Formula	Symmetry	Functional	Remark	Formation enthalpy [eV/atom]
ZrSn₃S₆Se₂	R3̄m, #166	BLYP	doubtful: it includes the strain energy of another functional's geometry	-0.57
Li3AuSe2	R-3c	WC	doubtful: it includes the strain energy of another functional's geometry	-0.92
Pb₂BiNbO₆	R3, #146	r²SCAN	doubtful: it includes the strain energy of another functional's geometry	-1.81
MgGeP2	I-42d	HSE	-	-0.38
SrMgAg2AlIn	C2/m	WC	doubtful: it includes the strain energy of another functional's geometry	-0.30
Zr₂Zn₂GaAl	P6̄m2, #187	optPBE-vdW	-	-0.45
K₂ScH₅	P4/mmm, #123	r²SCAN	-	-0.34
CuSn2	Fm-3m	rMS-RPBEl	doubtful: it includes the strain energy of another functional's geometry	-0.01
TaMo₂N₃	Amm2, #38	HSE	-	-0.59
NiRh3Zr8	P422	SevenNet-l3i5 (machine-learned potential)	-	-0.50
chalcopyrite ZnGeSb₂	I4̄2d, #122	MS-PBEl	-	0.01
L12 Ni₃Co	Pm3̄m, #221	MACE-MPA-0 (machine-learned potential)	-	0.01